Formula, Symmetry, Case, Functional, Remark, Result
Al2 Ga5 In1 P8, #160, -, PET-OMAD-S (machine-learned potential), -, lowest ω_opt(Γ) (< 0 if imaginary) 34.11 cm^-1; isotropic average of the lattice thermal conductivity tensor at 300 K 28.38 W/m-K; κ_lat ⊥ c at 300 K 34.25 W/m-K; lattice contribution to the c-axis thermal conductivity at 300 K 16.64 W/m-K; orientation-averaged phonon thermal conductivity at 300 K for isotopically pure material 29.13 W/m-K
Zn2GaPN4, I-4, -, HSE06, -, volume per atom 10.6 Å^3/atom
LaTiAs, P4/nmm, -, MS-PBEl, -, formation enthalpy -0.99 eV/atom
Au1 Ba2 Sb1, #225, +1.5% equibiaxial strain in (001), r²SCAN, -, crystal density 6.824 g/cm3; average nearest-neighbour interatomic distance 3.606 Å; minimum first-shell coordination distance d_min of Ba 3.606 Å; longest Ba bond length in the first coordination shell 3.606 Å; strain along the (001) plane normal -0.720 %
Pb4 Se1 Sn1 Te4, #12, -1% [001] uniaxial strain, HSE06, -, "calculated smallest valence-to-conduction band gap at the same k-point 0.793 eV; strain energy per atom 0.466 meV per atom; uniaxial stress (+ tensile, − compressive) -0.440 GPa"
Ca3Ga2Sb4, C2/c, -, LDA, doubtful: it includes the strain energy of another functional's geometry, formation enthalpy -0.65 eV/atom
Al2 Ga1 Pd1 Sr2, #187, -, PET-OMat-S (machine-learned potential), -, Voigt–Reuss–Hill shear modulus 21.94 GPa; VRH-averaged elastic modulus E 56.40 GPa; C11 88.92 GPa; C12 43.72 GPa; C13 27.73 GPa; C33 47.01 GPa
Al2 Ca1 Ni3, #191, -, PBEsol, -, C44 74.86 GPa; Poisson's ratio (Hill) 0.246; longitudinal wave velocity of the polycrystalline aggregate 6.417 km s⁻¹; transverse sound velocity vt of the polycrystalline aggregate 3.723 km s⁻¹; Debye temperature from elastic constants 501.7 K